{"compound": "HfNb2N3", "space_group": "I4/mmm, No. 139", "system": "+0.5% biaxial strain in the (110) plane", "method": "GGA-PBEsol", "near-Fermi-level density of states (DOS, window half-width ≈ 0.2 eV) [states/eV per atom]": 0.413, "strain energy per atom [meV per atom]": 1.028, "average of the two in-plane principal stresses (tension taken as positive) [GPa]": 3.212}
{"compound": "RuNbO4", "space_group": "Cmmm, No. 65", "method": "DFT-LDA", "near-Fermi-level density of states (DOS, window half-width ≈ 0.2 eV) [states/eV per atom]": 0.666, "spin polarisation near the Fermi level [%]": -37.37, "maximum spin magnetic moment on a single atom [μB]": 0.598}
{"compound": "TiMoSe2S2", "space_group": "P-6m2", "method": "r2SCAN+rVV10", "near-Fermi-level density of states (DOS, window half-width ≈ 0.2 eV) [states/eV per atom]": 0.110}
{"compound": "ScZnTl", "space_group": "P6_3/mmc, No. 194", "method": "GGA-PBE", "near-Fermi-level density of states (DOS, window half-width ≈ 0.2 eV) [states/eV per atom]": 0.777}
{"compound": "AgMoO3", "space_group": "Pm-3m, No. 221", "method": "GGA-PBEsol", "remark": "doubtful", "near-Fermi-level density of states (DOS, window half-width ≈ 0.2 eV) [states/eV per atom]": 0.237}
{"compound": "Ni6MgAlC2", "space_group": "P4/mmm, No. 123", "system": "at 5 GPa", "method": "GGA-PBE", "near-Fermi-level density of states (DOS, window half-width ≈ 0.2 eV) [states/eV per atom]": 0.540}
{"compound": "InAl3N3As", "space_group": "P3m1, No. 156", "method": "GGA-PBE", "remark": "doubtful: the k-mesh, or the interpolation on it, may be too coarse", "near-Fermi-level density of states (DOS, window half-width ≈ 0.2 eV) [states/eV per atom]": 0.134}
{"compound": "TiTaRu2", "space_group": "P4/mmm", "method": "GGA-PBEsol", "remark": "doubtful: the average over energy may be far from the value at the Fermi level itself, and can even change the other way", "near-Fermi-level density of states (DOS, window half-width ≈ 0.2 eV) [states/eV per atom]": 0.777}
{"compound": "HfVN2", "space_group": "P4/mmm", "method": "GGA-PBE", "near-Fermi-level density of states (DOS, window half-width ≈ 0.2 eV) [states/eV per atom]": 0.660, "average Fermi velocity [10⁵ m/s]": 3.765}
{"compound": "Nb3I8", "system": "nanosheet", "method": "DFT-LDA", "remark": "doubtful: the average over energy may be far from the value at the Fermi level itself, and can even change the other way", "near-Fermi-level density of states (DOS, window half-width ≈ 0.2 eV) [states/eV per atom]": 0.489}
{"compound": "Ga3PAsSb", "space_group": "P3m1", "method": "GGA-PBE", "remark": "doubtful", "near-Fermi-level density of states (DOS, window half-width ≈ 0.2 eV) [states/eV per atom]": 0.034}
{"compound": "ZnSiN2", "space_group": "P-6m2", "system": "at 2 GPa", "method": "DFT-LDA", "near-Fermi-level density of states (DOS, window half-width ≈ 0.2 eV) [states/eV per atom]": 0.374, "average Fermi velocity [10⁵ m/s]": 3.546}
{"compound": "Co2RuNi", "space_group": "Cmmm, No. 65", "method": "GGA-PBEsol", "near-Fermi-level density of states (DOS, window half-width ≈ 0.2 eV) [states/eV per atom]": 1.396, "average Fermi velocity [10⁵ m/s]": 2.912, "spin polarisation near the Fermi level [%]": -16.43, "maximum spin magnetic moment on a single atom [μB]": 1.268}
{"compound": "ordered Zr0.25Hf0.75Si", "space_group": "Pmm2, No. 25", "method": "r²SCAN", "near-Fermi-level density of states (DOS, window half-width ≈ 0.2 eV) [states/eV per atom]": 0.406}
{"compound": "Th2Ag", "space_group": "I4/mcm, No. 140", "system": "on the lattice of Th2Cu", "method": "DFT-LDA", "near-Fermi-level density of states (DOS, window half-width ≈ 0.2 eV) [states/eV per atom]": 1.131}
{"compound": "cubic ReO3", "space_group": "Pm-3m, No. 221", "system": "+2% uniaxial strain along [001], other dimensions held", "method": "GGA-PBE", "remark": "doubtful", "near-Fermi-level density of states (DOS, window half-width ≈ 0.2 eV) [states/eV per atom]": 0.231}
{"compound": "Sc4Sb2O", "space_group": "I4/mmm, No. 139", "method": "GGA-PBE", "near-Fermi-level density of states (DOS, window half-width ≈ 0.2 eV) [states/eV per atom]": 0.680}
{"compound": "NbN", "space_group": "Fm-3m, No. 225", "system": "at 5 GPa", "method": "WC", "remark": "doubtful", "near-Fermi-level density of states (DOS, window half-width ≈ 0.2 eV) [states/eV per atom]": 0.444}
{"compound": "WReS2Te2", "space_group": "P-6m2, No. 187", "method": "r2SCAN+D3(BJ)", "near-Fermi-level density of states (DOS, window half-width ≈ 0.2 eV) [states/eV per atom]": 0.273}
{"compound": "CePtSi2", "space_group": "Cmcm", "system": "-0.5% biaxial strain in the (100) plane", "method": "GGA-PBE", "remark": "doubtful", "near-Fermi-level density of states (DOS, window half-width ≈ 0.2 eV) [states/eV per atom]": 1.426}
{"compound": "WN", "space_group": "I4/mmm", "method": "GGA-PBEsol", "near-Fermi-level density of states (DOS, window half-width ≈ 0.2 eV) [states/eV per atom]": 0.396, "average Fermi velocity [10⁵ m/s]": 3.657}
{"compound": "CoPd3Si4", "space_group": "Pm, No. 6", "system": "at 8 GPa", "method": "r2SCAN+rVV10", "near-Fermi-level density of states (DOS, window half-width ≈ 0.2 eV) [states/eV per atom]": 0.258}
{"compound": "B27-TiB", "system": "+1% biaxial strain in the (001) plane", "method": "DFT-LDA", "near-Fermi-level density of states (DOS, window half-width ≈ 0.2 eV) [states/eV per atom]": 0.506, "strain energy per atom [meV per atom]": 2.883, "average of the two in-plane principal stresses (tension taken as positive) [GPa]": 5.511}
{"compound": "Zr2TiSSe5", "space_group": "Cm, No. 8", "system": "at 4 GPa", "method": "r2SCAN+D3(BJ)", "remark": "doubtful", "near-Fermi-level density of states (DOS, window half-width ≈ 0.2 eV) [states/eV per atom]": 0.073}